Computed values

According to WC, Li2AgHF2 (P-3m1) (-1.5% biaxial strain parallel to (0001)) has an energy relative to the unstrained structure of 1.752 meV/atom and an average in-plane stress (tensile positive) of -1.917 GPa. According to PET-OMat-S (machine-learned potential), MgZn3O4 (P3m1) (+1% biaxial strain in the (0001) plane) has an energy relative to the unstrained structure of 1.557 meV/atom and an average in-plane stress (tensile positive) of 2.040 GPa. At the PBEsol level, V4CN3 (Pm-3m) (-1.2% uniaxial deformation along [001]) (remark: doubtful) shows an energy relative to the unstrained structure of 2.918 meV/atom. At the MACE-MPA-0 (machine-learned potential) level, ScGa2AlO6 (R3) (-3% biaxial strain parallel to (0001)) shows an energy relative to the unstrained structure of 25.13 meV/atom and an average in-plane stress (tensile positive) of -13.88 GPa. According to PET-OMAD-S (machine-learned potential), ordered PbS0.5Se0.5 (Pmm2) (uniaxial strain ∥ [010]: +1%, transverse dimensions constant) (remark: doubtful) has an energy relative to the unstrained structure of 1.044 meV/atom and a tension-positive uniaxial stress of 1.196 GPa. At the MACE-MPA-0 (machine-learned potential) level, tetragonal lanthanum oxyfluoride (uniaxial strain ∥ [110]: -3.6%, transverse dimensions constant) shows an energy relative to the unstrained structure of 13.41 meV/atom and a tension-positive uniaxial stress of -7.449 GPa. At the MACE-MPA-0 (machine-learned potential) level, GaAlO3 (Cm) (+1.5% biaxial strain parallel to (100)) shows an energy relative to the unstrained structure of 3.579 meV/atom and an average in-plane stress (tensile positive) of 3.685 GPa. At the PBE level, ordered Ga0.5Al0.5N (P3m1) (-2.4% biaxial strain parallel to (10-10)) shows an energy relative to the unstrained structure of 15.79 meV/atom and an average in-plane stress (tensile positive) of -9.588 GPa.